Computed values

[r2SCAN+rVV10] bare Cu(111), reaction Co(CO)3(NO) → Co(CO)2(NO)* + CO*, 0.88 nm² cell: Bader charge of the reacting Cu atom at the transition state = 0.10 e, Bader charge of the reacting Co atom at the transition state = 0.68 e, Bader charge of the reacting C atom at the transition state = 0.78 e